Computed values

With scalar-relativistic LDA, we obtain for an isolated pair of neutral Sr and Cd atoms (lowest electronic state found, spin-unrestricted) (remark: unlike r2SCAN's) a number of excess majority-spin electrons at a distance of 2.4 Å of 0.00 and a number of excess majority-spin electrons at a distance of 2.6 Å of 0.00.

With LDA, we obtain for Mn-doped polar orthorhombic Hf0.5Zr0.5O2 (Pca2₁) with Mn on 3.12% of cation sites and charge-compensating vacancies on 1.56% of O sites (zero stress, one Zr16Hf15MnO63 special quasirandom structure (SQS)) (remark: not checked against measurements) a VRH bulk modulus of 224 GPa and a VRH shear modulus of 107 GPa.

Calculations on the reaction [C2H5S]* + Ru(tmm)(CO)3 → [C2H5S]Ru(tmm)(CO)2* + CO (Ru(tmm)(CO)3 = tricarbonyl(trimethylenemethane)ruthenium) at a full inhibitor layer of ethanethiol (bound by EtSH → C2H5S* + ½ H2; 6.3 per nm²) on clean Ru(0001) surface (lateral cell area 1.57 nm², under 10 Pa of gas) with transition-state theory on rev-vdW-DF2//r2SCAN+rVV10 (remark: not checked against measurements; from a constrained structure, not a true saddle; with estimated vibrations) yield a log10 of the rate constant from the adsorbed state in s⁻¹ at 250 °C of -37.6.

Calculations on wurtzite Al0.83Sc0.17N with Lu on 2.08% of the cation sites (stress-free, one quasi-random Al39Sc8LuN48 cell) with HSE06 (remark: not checked against measurements) yield an a of 3.192 Å and a lattice parameter c of 5.015 Å.

Calculations on In interstitial in amorphous SiOCN with an H content of 11% (charge 0 e, most stable site in each amorphous cell, cell-averaged) with DD-PBE0 on r2SCAN geometries (remark: not checked against measurements; the glass is a bond-switching model) yield a dissolution energy with respect to a free In atom of -0.63 eV.

With LDA, we obtain for perovskite SrSnO3 (stress-free, space group Pnma, pseudocubic axes a ≤ b ≤ c) (remark: the same calculation in r2SCAN+rVV10 missed its lab check) a wavenumber of the soft transverse optical phonon polarised along a of 147 cm⁻¹, a frequency of the soft mode polarized along b of 158 cm⁻¹, a soft phonon frequency for polarization along c of 158 cm⁻¹, a relative contribution of the soft mode to the lattice dielectric constant along a of 0.30, a soft-mode fraction of the ionic dielectric tensor component ε_ion,bb of 0.11 and a fractional soft-mode contribution to ε_ion along c of 0.11.

With HSE06, we obtain for F on O's site in amorphous InGaZnO4 (mean over 4 sites with 2 Ga + 1 Zn around the replaced O) (remark: a learned potential made the glass; not checked against measurements; some sites trap no further electrons; some of its traps are shallow in r2SCAN, and may ionise in a larger cell) a (+/-) charge transition level below the CBM of -0.67 eV.

With CCSD(T)//ωB97X-D3(BJ), we obtain for gaseous InH3(NHMe2) (name: (dimethylamine)trihydridoindium) (remark: not checked against measurements) an ionisation energy (vertical) of 9.52 eV and an AIE (cation is a loosely bound fragment complex) of 7.52 eV.

With HSE06 on r2SCAN+rVV10 geometries, we obtain for Zn-doped, O-deficient tetragonal ZrO2 (P42/nmc) with Zn on 3.12% of cation sites and compensating vacancies on 1.56% of O sites (polar-phase (111) in-plane lattice, ε_∥ = +2%, this phase in its lowest-energy epitaxial orientation, single quasirandom Zr31ZnO63 supercell) (remark: not checked against measurements; the tetragonal cell is distorted, and is tetragonal only on average) a calculated band-gap energy (counting any defect levels) of 5.43 eV.

With LDA, we obtain for polar orthorhombic Hf0.5Zr0.5O2 (space group Pca2₁) (film orientation (011), biaxial strain -3%, alloy model: one Hf16Zr16O64 SQS, domain state: single, tensor axes: 1 = long axis, 3 = P direction from the fluorite reference) (remark: not checked against measurements) a piezoelectric strain coefficient d33,f of a clamped thin film, normal to the film plane of -1.23 pm/V.

Calculations on substitutional Na on the B site in zinc blende BN (charge state -2, free-carrier scattering neglected, defect concentration 1 × 10²⁰ cm⁻³) with r2SCAN + T-matrix and Boltzmann transport (remark: this method missed its lab check on dopants that give free carriers; the defect's scattering is probably a little low) yield an avg. phonon-defect scattering rate (ΔIFC only, f = 3 THz) of 0.44 ns⁻¹, an avg. phonon-defect scattering rate (ΔIFC only, f = 4 THz) of 1.6 ns⁻¹, an avg. phonon-defect scattering rate (ΔIFC only, f = 6 THz) of 13 ns⁻¹, an avg. phonon-defect scattering rate (ΔIFC only, f = 8 THz) of 130 ns⁻¹, an avg. phonon-defect scattering rate (ΔIFC only, f = 12 THz) of 190 ns⁻¹ and an avg. phonon-defect scattering rate (ΔIFC only, f = 16 THz) of 140 ns⁻¹.

With ωB97M-V//ωB97X-D3(BJ), we obtain for the gas-phase dissociative ionization e⁻ + PH2(OSiMe3) → PH(OSiMe3) + H⁺ + 2 e⁻ (remark: not checked against measurements) a thermodynamic energy threshold E_thr at 0 K of 16.71 eV.

Calculations on F_O in amorphous Ga-Zn oxide (Ga:Zn = 2:1) (charge +1, as a fluoride ion, with F bonded to Ga at 1.91 Å, Ga at 2.00 Å, Zn at 2.43 Å) with r2SCAN (remark: a learned potential made the glass) yield a highest defect-mode frequency in the harmonic, fixed-host approximation of 453 cm⁻¹ and a Bader charge of that F of -0.79 e.

Calculations on gaseous CoBr3 (name: cobalt tribromide) with ωB97M-V//ωB97X-D3(BJ) yield a Co 3d character of the excess-electron orbital in the relaxed anion of 87 %, a Br 4p character of the excess-electron orbital in the relaxed anion of 13 % and a root-mean-square radius of the excess electron's orbital at the optimized anion geometry of 1.2 Å.

With DD-r2SCAN, we obtain for a Si-site vacancy in 4H-SiC (global-minimum configuration found for each charge state) (remark: not checked against measurements) a relaxation volume for q = -1, E_F at the VBM of 2.5 Å^3, a relaxation volume at charge -1, Fermi level at the bottom of the conduction band of 2.0 Å^3, a strain derivative of the defect formation energy, dE_f/dε, for biaxial tension in the (001) plane, q = -1, E_F at the VBM of -35 meV/% and a first derivative of the defect formation energy with respect to tensile strain, [100] uniaxial stress, q = -1, Fermi level pinned at the top of the valence band of -14 meV/%.

Calculations on the band of the bend of OH bonded to Si (the highest in wavenumber of 4 such; one mode per cell) at the reacting site before the step O-H* + HfCl4 → O-HfCl3* + HCl on a-SiO2 surface at a coverage of 4.1 OH/nm² (A_cell = 1.5 nm²) with rev-vdW-DF2 (remark: not checked against measurements; one small patch, and a learned potential made the glass) yield an IR intensity per cell with the field normal to the surface of 12 km/mol.